Ra2PbTeO6 (space group Fm-3m) / DFT-r2SCAN / lattice constant a: 8.753 Å